Simulation summary

Calculations on barium gallate in Pmmn (temperature: 300, mass of: Ga, mass: 52.0) with Boltzmann equation in PET-OMat, on a structure that the potential relaxed and DFT didn't, with Ga's mass set to 52 yield a mean lattice thermal conductivity at 300 K by the Boltzmann equation in a learned potential, with one element's mass changed of 3.81 W/(m K), a lattice thermal conductivity in its best direction at 300 K by the Boltzmann equation in a learned potential, with one element's mass changed of 3.90 W/(m K), a lattice thermal conductivity in its worst direction at 300 K by the Boltzmann equation in a learned potential, with one element's mass changed of 3.65 W/(m K), a ratio of the best direction's lattice thermal conductivity to the worst's at 300 K by the Boltzmann equation in a learned potential, with one element's mass changed of 1.07, a mean lattice thermal conductivity with one isotope of each element at 300 K by the Boltzmann equation in a learned potential, with one element's mass changed of 3.82 W/(m K) and a mean width of the phonons, as a share of their frequency, at 300 K by the Boltzmann equation in a learned potential, with one element's mass changed of 3.39 %.

With Boltzmann equation in PET-MAD, on a structure that the potential relaxed and DFT didn't, with Na's mass set to 107.9, we obtain for Na2GaAlO4 in R-3m (temperature: 300, mass of: Na, mass: 107.9) a mean lattice thermal conductivity at 300 K by the Boltzmann equation in a learned potential, with one element's mass changed of 12.26 W/(m K), a lattice thermal conductivity in its best direction at 300 K by the Boltzmann equation in a learned potential, with one element's mass changed of 14.39 W/(m K), a lattice thermal conductivity in its worst direction at 300 K by the Boltzmann equation in a learned potential, with one element's mass changed of 7.99 W/(m K), a ratio of the best direction's lattice thermal conductivity to the worst's at 300 K by the Boltzmann equation in a learned potential, with one element's mass changed of 1.80, a mean lattice thermal conductivity with one isotope of each element at 300 K by the Boltzmann equation in a learned potential, with one element's mass changed of 12.30 W/(m K) and a mean width of the phonons, as a share of their frequency, at 300 K by the Boltzmann equation in a learned potential, with one element's mass changed of 1.77 %.

With Boltzmann equation in PET-MAD, on a structure that the potential relaxed and DFT didn't, with Zn's mass set to 127.6, we obtain for ZnTeO4 in P2/c (temperature: 300, grain: 20, mass of: Zn, mass: 127.6) a mean lattice thermal conductivity at 300 K by the Boltzmann equation in a learned potential, with one element's mass changed of 5.31 W/(m K), a lattice thermal conductivity in its best direction at 300 K by the Boltzmann equation in a learned potential, with one element's mass changed of 6.94 W/(m K), a lattice thermal conductivity in its worst direction at 300 K by the Boltzmann equation in a learned potential, with one element's mass changed of 4.31 W/(m K), a ratio of the best direction's lattice thermal conductivity to the worst's at 300 K by the Boltzmann equation in a learned potential, with one element's mass changed of 1.61, a mean lattice thermal conductivity with one isotope of each element at 300 K by the Boltzmann equation in a learned potential, with one element's mass changed of 5.43 W/(m K) and a mean width of the phonons, as a share of their frequency, at 300 K by the Boltzmann equation in a learned potential, with one element's mass changed of 1.58 %.

With Boltzmann equation in PET-OMat, on a structure that the potential relaxed and DFT didn't, with Ge's mass set to 58.7, we obtain for MgNiGe₃O₈ in R3̄m (temperature: 300, mass of: Ge, mass: 58.7) a mean lattice thermal conductivity at 300 K by the Boltzmann equation in a learned potential, with one element's mass changed of 10.71 W/(m K), a lattice thermal conductivity in its best direction at 300 K by the Boltzmann equation in a learned potential, with one element's mass changed of 13.75 W/(m K), a lattice thermal conductivity in its worst direction at 300 K by the Boltzmann equation in a learned potential, with one element's mass changed of 4.62 W/(m K), a ratio of the best direction's lattice thermal conductivity to the worst's at 300 K by the Boltzmann equation in a learned potential, with one element's mass changed of 2.97, a mean lattice thermal conductivity with one isotope of each element at 300 K by the Boltzmann equation in a learned potential, with one element's mass changed of 10.91 W/(m K) and a mean width of the phonons, as a share of their frequency, at 300 K by the Boltzmann equation in a learned potential, with one element's mass changed of 2.10 %.

Calculations on TiV2O4 in C2/m (temperature: 300, mass of: Ti, mass: 12.0) with Boltzmann equation in PET-OMat, on a structure that the potential relaxed and DFT didn't, with Ti's mass set to 12 (remark: without scattering by spins) yield a mean lattice thermal conductivity at 300 K by the Boltzmann equation in a learned potential, with one element's mass changed of 10.03 W/(m K), a lattice thermal conductivity in its best direction at 300 K by the Boltzmann equation in a learned potential, with one element's mass changed of 12.23 W/(m K), a lattice thermal conductivity in its worst direction at 300 K by the Boltzmann equation in a learned potential, with one element's mass changed of 7.19 W/(m K), a ratio of the best direction's lattice thermal conductivity to the worst's at 300 K by the Boltzmann equation in a learned potential, with one element's mass changed of 1.70, a mean lattice thermal conductivity with one isotope of each element at 300 K by the Boltzmann equation in a learned potential, with one element's mass changed of 10.04 W/(m K) and a lattice thermal conductivity along a at 300 K by the Boltzmann equation in a learned potential, with one element's mass changed of 7.75 W/(m K).

With Boltzmann equation in PET-MAD, on a structure that the potential relaxed and DFT didn't, with Sc's mass set to 88.9, we obtain for zircon scandium vanadate (temperature: 300, grain: 20, mass of: Sc, mass: 88.9) a mean lattice thermal conductivity at 300 K by the Boltzmann equation in a learned potential, with one element's mass changed of 3.36 W/(m K), a lattice thermal conductivity in its best direction at 300 K by the Boltzmann equation in a learned potential, with one element's mass changed of 3.76 W/(m K), a lattice thermal conductivity in its worst direction at 300 K by the Boltzmann equation in a learned potential, with one element's mass changed of 3.17 W/(m K), a ratio of the best direction's lattice thermal conductivity to the worst's at 300 K by the Boltzmann equation in a learned potential, with one element's mass changed of 1.19, a mean lattice thermal conductivity with one isotope of each element at 300 K by the Boltzmann equation in a learned potential, with one element's mass changed of 3.37 W/(m K) and a mean width of the phonons, as a share of their frequency, at 300 K by the Boltzmann equation in a learned potential, with one element's mass changed of 4.05 %.

Calculations on MgSc₂Te₄ (magnesium scandium telluride) in C2/m (temperature: 300, mass of: Mg, mass: 72.6) with Boltzmann equation in PET-MAD, on a structure that the potential relaxed and DFT didn't, with Mg's mass set to 72.6 yield a mean lattice thermal conductivity at 300 K by the Boltzmann equation in a learned potential, with one element's mass changed of 1.56 W/(m K), a lattice thermal conductivity in its best direction at 300 K by the Boltzmann equation in a learned potential, with one element's mass changed of 2.03 W/(m K), a lattice thermal conductivity in its worst direction at 300 K by the Boltzmann equation in a learned potential, with one element's mass changed of 0.97 W/(m K), a ratio of the best direction's lattice thermal conductivity to the worst's at 300 K by the Boltzmann equation in a learned potential, with one element's mass changed of 2.09, a mean lattice thermal conductivity with one isotope of each element at 300 K by the Boltzmann equation in a learned potential, with one element's mass changed of 1.57 W/(m K) and a mean width of the phonons, as a share of their frequency, at 300 K by the Boltzmann equation in a learned potential, with one element's mass changed of 2.97 %.

Calculations on kesterite-type copper zinc tin sulfide (temperature: 300, mass of: Cu, mass: 54.7) with Boltzmann equation in PET-MAD, on a structure that the potential relaxed and DFT didn't, with Cu's mass set to 54.7 yield a mean lattice thermal conductivity at 300 K by the Boltzmann equation in a learned potential, with one element's mass changed of 7.74 W/(m K), a lattice thermal conductivity in its best direction at 300 K by the Boltzmann equation in a learned potential, with one element's mass changed of 7.91 W/(m K), a lattice thermal conductivity in its worst direction at 300 K by the Boltzmann equation in a learned potential, with one element's mass changed of 7.65 W/(m K), a ratio of the best direction's lattice thermal conductivity to the worst's at 300 K by the Boltzmann equation in a learned potential, with one element's mass changed of 1.03, a mean lattice thermal conductivity with one isotope of each element at 300 K by the Boltzmann equation in a learned potential, with one element's mass changed of 7.81 W/(m K) and a mean width of the phonons, as a share of their frequency, at 300 K by the Boltzmann equation in a learned potential, with one element's mass changed of 3.20 %.

Calculations on Sc₂SnO₅ (scandium tin oxide) in Cmcm (temperature: 300, mass of: Sn, mass: 47.9) with Boltzmann equation in PET-MAD, on a structure that the potential relaxed and DFT didn't, with Sn's mass set to 47.9 yield a mean lattice thermal conductivity at 300 K by the Boltzmann equation in a learned potential, with one element's mass changed of 15.89 W/(m K), a lattice thermal conductivity in its best direction at 300 K by the Boltzmann equation in a learned potential, with one element's mass changed of 17.85 W/(m K), a lattice thermal conductivity in its worst direction at 300 K by the Boltzmann equation in a learned potential, with one element's mass changed of 12.84 W/(m K), a ratio of the best direction's lattice thermal conductivity to the worst's at 300 K by the Boltzmann equation in a learned potential, with one element's mass changed of 1.39, a mean lattice thermal conductivity with one isotope of each element at 300 K by the Boltzmann equation in a learned potential, with one element's mass changed of 15.94 W/(m K) and a mean width of the phonons, as a share of their frequency, at 300 K by the Boltzmann equation in a learned potential, with one element's mass changed of 1.58 %.

With Boltzmann equation in PET-MAD, on a structure that the potential relaxed and DFT didn't, with Zn's mass set to 24.3, we obtain for Zn2PN3 in Cmc21 (temperature: 300, mass of: Zn, mass: 24.3) a mean lattice thermal conductivity at 300 K by the Boltzmann equation in a learned potential, with one element's mass changed of 42.71 W/(m K), a lattice thermal conductivity in its best direction at 300 K by the Boltzmann equation in a learned potential, with one element's mass changed of 47.19 W/(m K), a lattice thermal conductivity in its worst direction at 300 K by the Boltzmann equation in a learned potential, with one element's mass changed of 39.04 W/(m K), a ratio of the best direction's lattice thermal conductivity to the worst's at 300 K by the Boltzmann equation in a learned potential, with one element's mass changed of 1.21, a mean lattice thermal conductivity with one isotope of each element at 300 K by the Boltzmann equation in a learned potential, with one element's mass changed of 43.70 W/(m K) and a mean width of the phonons, as a share of their frequency, at 300 K by the Boltzmann equation in a learned potential, with one element's mass changed of 0.77 %.

Calculations on NaLi₃Sn₃O₈ (sodium lithium tin oxide) in R3̄m (temperature: 300, mass of: Na, mass: 6.9) with Boltzmann equation in PET-MAD, on a structure that the potential relaxed and DFT didn't, with Na's mass set to 6.9 yield a mean lattice thermal conductivity at 300 K by the Boltzmann equation in a learned potential, with one element's mass changed of 2.76 W/(m K), a lattice thermal conductivity in its best direction at 300 K by the Boltzmann equation in a learned potential, with one element's mass changed of 2.98 W/(m K), a lattice thermal conductivity in its worst direction at 300 K by the Boltzmann equation in a learned potential, with one element's mass changed of 2.31 W/(m K), a ratio of the best direction's lattice thermal conductivity to the worst's at 300 K by the Boltzmann equation in a learned potential, with one element's mass changed of 1.29, a mean lattice thermal conductivity with one isotope of each element at 300 K by the Boltzmann equation in a learned potential, with one element's mass changed of 2.78 W/(m K) and a mean width of the phonons, as a share of their frequency, at 300 K by the Boltzmann equation in a learned potential, with one element's mass changed of 7.13 %.

With Boltzmann equation in PET-MAD, on a structure that the potential relaxed and DFT didn't, with Cd's mass set to 65.4, we obtain for Cd₃ZnS₄ (cadmium zinc sulfide) in P4̄3m (temperature: 300, mass of: Cd, mass: 65.4) a mean lattice thermal conductivity at 300 K by the Boltzmann equation in a learned potential, with one element's mass changed of 13.67 W/(m K), a lattice thermal conductivity in its best direction at 300 K by the Boltzmann equation in a learned potential, with one element's mass changed of 13.67 W/(m K), a lattice thermal conductivity in its worst direction at 300 K by the Boltzmann equation in a learned potential, with one element's mass changed of 13.67 W/(m K), a ratio of the best direction's lattice thermal conductivity to the worst's at 300 K by the Boltzmann equation in a learned potential, with one element's mass changed of 1.00, a mean lattice thermal conductivity with one isotope of each element at 300 K by the Boltzmann equation in a learned potential, with one element's mass changed of 14.14 W/(m K) and a mean width of the phonons, as a share of their frequency, at 300 K by the Boltzmann equation in a learned potential, with one element's mass changed of 1.82 %.